We ran r2SCAN+rVV10 on Cs3InO3 [P21/c] and found that its root-mean-square displacement of Cs along one axis at 0 K is 0.047 Å, its root-mean-square displacement of In along one axis at 0 K is 0.039 Å and its root-mean-square displacement of O along one axis at 0 K is 0.073 Å.